Computed values

r²SCAN gives a (100) slab of LaCrSe₃ (space group #62) (outermost layer Se, subsurface La) a surface formation energy of 0.7 J m⁻².
r²SCAN predicts that the (110) surface of Ba3LaPt2O9 (space group C2/c) (ending in BaO (out of BaPtO) over Ba (out of BaPt), O, 2 O, Pt (out of BaPt), Pt (out of BaPtO) and 2 O) has a surface formation energy of 1.1 J m⁻².
r²SCAN+rVV10 predicts that a (10-1) slab of C₁₄H₉CuNO₅ (space group #4) (outermost layer CuO₂H₂, subsurface C₂H) has a surface formation energy of 0.4 J m⁻².
r²SCAN+U gives a (01-12) slab of calcite-type chromium orthoborate (outermost layer half a plane of BO, subsurface O) a surface formation energy of 1.6 J m⁻².
r²SCAN+rVV10 predicts that a (110) slab of AgPb₄O₄Cl (space group #85) (outermost layer Pb, subsurface O) has a surface formation energy of 0.6 J m⁻².
r²SCAN predicts that a (110) slab of Nd₂NCl₃ (space group #60) (outermost layer half a plane of Cl, subsurface Cl) has a surface formation energy of 0.4 J m⁻².
r²SCAN gives a (101) slab of YNi₂Ge₂ (space group #139) (outermost layer half a plane of Y, subsurface Ni) a surface formation energy of 1.6 J m⁻².
r²SCAN predicts that a (101) slab of Sr₂Ti₂O₅ (space group #123) (outermost layer half a plane of Sr, subsurface TiO) has a surface formation energy of 1.1 J m⁻².
r²SCAN+rVV10 predicts that a (130) slab of BaSrMgSbP (space group #36) (outermost layer Sr, subsurface Mg) has a surface formation energy of 0.7 J m⁻².
r²SCAN predicts that a (100) slab of LiSrBO₃ (space group #14) (outermost layer O, subsurface Li) has a surface formation energy of 0.8 J m⁻².
r²SCAN predicts that a (112) slab of TiCuGe₂ (space group #129) (outermost layer Ge, subsurface Ti₂Cu₂Ge₂) has a surface formation energy of 1.4 J m⁻².
r²SCAN+U predicts that the (110) surface of Zn2Ni3O8 (space group C2/m) (ending in O over O and Zn) has a surface formation energy of 1.4 J m⁻².